Simulation summary

## Pt₅Zn (space group P4/mmm)
vdW-DF3-opt2 results
theoretical band gap: 0.00 eV

## CaTlSCl (space group R3m)
HSE results
theoretical smallest direct gap: 3.845 eV
hole mass (harmonic mean over directions): 0.686 m_e

## MnIr₄ (space group I4/m), (0 0 1) facet, 5.7 Å film
BLYP results
remark: not the ground state; doubtful: it includes the strain energy of another functional's geometry
surface energy: 2.34 J/m2

## Fe₂Al (space group I4₁/amd), (1 1 0) facet, 6.3 Å film
GGA-PBEsol results
work function: 4.25 eV

## FeCo₄Pt (space group P6/mmm)
PBEsol+SOC results
theoretical band gap: 0.00 eV

## Ba₂Au₄In₃Sb (space group C222), cadmium-on-indium substitution (5-fold site), 1 in 9
r²SCAN results
lattice constant a: 7.040 Å
lattice constant b: 7.035 Å
lattice constant c: 10.77 Å
mean distance from the doped site to its 5 nearest neighbours: 2.796 Å
change in volume per atom: 0.099 %

## AuAsTe (space group Pca2₁)
rVV10 results
bulk modulus: 39 GPa

## PtCu₄, thin (001)-oriented layer, about 7 Å thick, with Fe for the outermost Cu
HSE results
work function: 4.63 eV

## Y₆IrO₁₂ (space group R-3), hafnium-on-yttrium substitution, 1 in 12
vdW-DF2 results
remark: doubtful: the run may have ended in a false, metastable or unconverged electronic or spin state
net spin moment of the cell: 2.876 μB
largest spin moment on one atom: 1.438 μB

## Gd₂B₃C₂ (space group Cmmm)
r²SCAN results
volume: 12.5 Å³/atom

## Cs4SSe (space group R-3m), Te substituting for S, 1 in 4
HISS results
theoretical widest gap near the Fermi level: 2.925 eV
theoretical gap between filled and empty levels: 2.925 eV

## SrCu₂GeSe₄ (space group Ama2), boron-on-germanium substitution, 1 in 4
r²SCAN results
lattice constant a: 10.58 Å
lattice constant b: 10.84 Å
lattice constant c: 6.504 Å
mean distance from the doped site to its 4 nearest neighbours: 2.097 Å
change in volume per atom: -2.487 %

## Ni₅InP (space group P4/mmm), cobalt-on-nickel substitution (12-fold site), 1 in 20
r²SCAN results
lattice constant a: 3.648 Å
lattice constant c: 6.378 Å
mean distance from the doped site to its 12 nearest neighbours: 2.621 Å
change in volume per atom: -0.072 %

## WMo2S5Te (space group Cm)
MGGAC results
remark: doubtful
mean electron effective mass: 0.69 m_e

## Zn₃Al₅ (space group R-3m)
HISS results
volume: 15.8 Å³/atom

## Mo₄WAl (space group C2/m)
rev-vdW-DF2 results
density of states within about 0.4 eV of the Fermi level: 0.598 states/eV per atom

## 6H-BaFeO₃ (space group P6₃/mmc), sodium-on-barium substitution (site 2 of 2), 1 in 6
GGA-PBEsol results
density of states within about 0.4 eV of the Fermi level: 0.286 states/eV per atom
spin polarisation near the Fermi level: -18.51 %
net spin moment of the cell: 20.16 μB
largest spin moment on one atom: 3.414 μB

## Ga2Al5N7 (space group R3m), C substituting for N (site 1 of 7), 4.76% C
HSE results
remark: doubtful
theoretical widest gap near the Fermi level: 2.535 eV
net spin moment of the cell: 1 μB
largest spin moment on one atom: 0.325 μB

## Au₂CuAgGe₈P₈ (space group P2)
PET-OMAD-S (machine-learned potential) results
bulk modulus: 77 GPa

## Au₇Ag₅ (space group C2/m)
HSE results
remark: doubtful
density of states within about 0.4 eV of the Fermi level: 0.210 states/eV per atom

## magnesium dicarbide (MgC₂) (space group P4₂/mnm)
DD-RSH-CAM results
theoretical widest gap near the Fermi level: 4.883 eV
theoretical gap between filled and empty levels: 4.883 eV

## cubic titanium trialuminide, bismuth-on-titanium substitution, 1 in 8
DFT-LDA results
density of states within about 0.4 eV of the Fermi level: 0.590 states/eV per atom

## Ba₂In₆Sn (space group P-3m1), (11-20) facet, 13.5 Å film
r²SCAN results
surface energy: 0.51 J/m2

## Ag₂SiTe₃ (space group Cmc2₁), (0 1 0) facet, 3.8 Å film
GGA-PBEsol results
surface energy: 0.25 J/m2